With r2SCAN+U, we obtain for VTi$_{4}$O$_{8}$ in P1, #1 a shear modulus of 75 GPa and a Young's modulus of 183 GPa.

With HSE06, we obtain for CuCdAlS3 in Cm a volume of 21 Å³ per atom.